{"formula": "orthorhombic WMoGe2Si2", "sg": "Cmmm, orthorhombic", "xc": "DFT-PBE", "volume [Å³/atom]": 14.5}
{"formula": "tetragonal ordered AlAs0.5P0.5", "sg": "P-4m2, tetragonal", "case": "neutral arsenic vacancy defect (Vac_As), pure-element reservoirs, 32-atom supercell", "xc": "DFT-PBEsol", "remark": "doubtful: it includes the strain energy of another functional's geometry", "defect formation energy [eV]": 3.92}
{"formula": "trigonal zirconium ditelluride", "sg": "P-3m1, trigonal", "case": "2D sheet, layer count 1", "xc": "DFT (LDA)", "work function [eV]": 5.13}
{"formula": "orthorhombic CrFeTe2 (chromium iron telluride)", "sg": "Imm2, orthorhombic", "case": "(010) face, 11.4 Å thick layer", "xc": "DFT-PBE", "surface energy [J/m2]": 0.62}